DFT results

| crystal | case | functional | remark | net Mo growth per cycle (400 °C) [atoms/nm²] |
|---|---|---|---|---|
| Mo thermal ALD on Mo(110) with a CpMoH(CO)3–HI–H2 dosing sequence | doses: 10 Pa for 2 s then 100 Pa for 10 s then 100 Pa for 10 s, with 5 s purges | a mean-field microkinetic model on rev-vdW-DF2 (worse than guessing on published processes) | this model missed its lab check; the model has no sink for the precursor's carbon, so any that stays limits growth; no growth of Mo, with solid MoC favoured; that may be false, as this functional puts deposition too far uphill; not yet steady | 0.023 |